First-principles data

a-InGaZnO (In:Ga:Zn = 3:1:1), In atom (bonded to 6 O at 2.14 to 2.37 Å), defect-free quenched configuration #3 | HSE06 on r2SCAN geometries (remark: such values missed their lab check, which had only other elements; a learned potential made the glass) | ¹¹⁵In NQCC (C_Q): -106 MHz